Computed values

| Crystal | Space group | System | Theory | Remark | Result |
|---|---|---|---|---|---|
| monoclinic Ag2AsS3 | Cm | substitutional Te impurity at the S site (next to 2 Ag and 2 As), 1 in every 15 substituted | PBEsol | - | substitution energy 0.36 eV |
| Pd2Ni | P-1 | - | r2SCAN | - | volume 13.8 Å³/atom |
| tetragonal copper iron diselenide | P-42m | substitutional Mg impurity at the Cu site (6-fold site), 1 in every 8 substituted | r2SCAN | - | largest spin moment on one atom 3.470 μB |
| tetragonal NiAu2Zn intermetallic | P4/mmm | neutral Au-on-Ni antisite defect, relative to the pure elements, supercell of 32 atoms | PET-OMat-S (machine-learned potential) | - | defect formation energy 0.06 eV |
| TaMoSe4 | - | neutral Se vacancy (next to 1 Mo and 2 Ta) in a sheet, 36-atom cell, from the pure elements | PET-OMat-S (machine-learned potential) | - | defect formation energy 2.66 eV |
| monoclinic Pt7Ag5 intermetallic | C2/m | neutral Ag vacancy (site 3 of 3), Ag-rich case, periodic cell with 36 atoms | HSE06 | doubtful: it includes the strain energy of another functional's geometry | defect formation energy 0.98 eV |
| (100) tetragonal barium platinum silicide BaPt4Si4 surface | I4/m | 16.9 Å slab | HSEsol | - | density of states within about 0.2 eV of the Fermi level 0.223 states/eV per atom |
| monoclinic calcium palladium antimonide Ca2Pd6Sb | C2/m | substitutional Co impurity at the Pd site (10-fold site), 1 in every 24 substituted | HSE06 | doubtful: it includes the strain energy of another functional's geometry | substitution energy 0.68 eV |